* AlPd3 (Cmcm): DFT-PBEsol calculated electronic band gap 0.00 eV
* BeZrN2 (P3m1): hybrid DFT (HSE06) calculated electronic band gap 2.96 eV
* RbOCN (Ima2): hybrid DFT (HSE06) calculated electronic band gap 6.28 eV
* WCs2Cl6 (I4/mmm): r2SCAN+rVV10 calculated electronic band gap 0.28 eV